Computed values

| compound | space group | case | experiment | method | remark | result |
|---|---|---|---|---|---|---|
| (100)-oriented Ni3Fe surface | #139 | 3.5 Å film | - | PBEsol | - | vacuum work function 4.87 eV |
| In4TeSeS2 | - | neutral v(In) (next to 1 In, 1 S and 2 Te) in a sheet, 32-atom cell, from the pure elements | - | PBE | - | formation energy E_f 2.09 eV |
| TiOTe | #156 | Bi(Ti), 1 in 9 | - | PBEsol | doubtful | density of states within about 0.4 eV of the Fermi energy 0.445 states/eV per atom |
| NbWSe2Te2 | #156 | neutral Te(Nb), 24-atom cell | - | optB88-vdW | - | density of states within about 0.4 eV of the Fermi energy 0.308 states/eV per atom |
| (11-20)-oriented vanadium(III) nitride surface | #186 | 5.9 Å film | - | PBE | - | EA 4.41 eV |
| (100)-oriented Ruddlesden-Popper Ba2ZrS4 surface | - | 12.3 Å film | - | LDA | doubtful: it includes the strain energy of another functional's geometry | γ_surf 0.57 J/m² |
| (010)-oriented M'-yttrium orthotantalate surface | #13 | 11.1 Å film | - | SevenNet-0 (machine-learned potential) | - | γ_surf 0.63 J/m² |
| anatase TiO2 | I41/amd | (110) surface, 4.0 Å film | TiO2 (anatase, I41/amd): mean surface energy 0.74 J/m² (anhydrous surface) | Buckingham (force field) | - | γ_surf 2.25 J/m² |
| (11-20)-oriented InAl4Sb5 surface | #160 | 8.9 Å film | - | PBE | - | γ_surf 0.47 J/m² |
| Mg3ZnO4 | #221 | - | - | PBE | - | bulk modulus B 156 GPa |
| Mo5Se7Te3 | #8 | isolated sheet, 1 layer | - | PBE+D3(BJ) | - | ΔE_f -0.44 eV per atom |
| 4H-stannic sulfide | - | - | SnS2 (CdI2 type, P-3m1): smallest direct gap 2.88 eV (single crystal, forbidden direct transitions, optical absorption) | PBEsol+D3(BJ) | - | calculated direct band gap 1.250 eV |
| (110)-oriented TaRu2Al surface | #123 | 8.7 Å film | - | PBE | - | vacuum work function 4.64 eV |
| boron nitride | #42 | isolated sheet, 1 layer | - | rev-vdW-DF2 | - | hole effective mass (harmonic mean over directions) 0.645 mₑ |
| HfTi3 | Imm2 | (100) surface, 4.5 Å film | - | PET-MAD-S 1.6 (machine-learned potential) | - | γ_surf 2.02 J/m² |
| cubic lanthanum sesquioxide | #206 | - | La2O3 (A-type (hexagonal), P-3m1): formation enthalpy -1793 kJ/mol (298.15 K, combustion calorimetry) | PBEsol | - | ΔE_f -3.52 eV per atom |